| Compound | Space group | System | Method | Result |
|---|---|---|---|---|
| AgW3 | Immm | - | PET-OMat-S (machine-learned potential) | enthalpy of formation 0.56 eV per atom |
| HfMoN2 | P312 | Bi_Mo (site 3 of 3), 1 in 9 | DFT-PBEsol | substitutional energy 5.29 eV |